DFT results

compound & case & functional & remark & segregation energy from the same sort of site in bulk CuAl2 (negative if bound) (most stable site) [eV] \\
\hline
Mg substituting for Cu at the Σ5 (310)[001] symmetric tilt grain boundary in θ-CuAl2 & GB solute coverage = 1.1 atoms nm⁻² & RPBE & not checked against measurements; may include another fault beside the boundary & -0.21 \\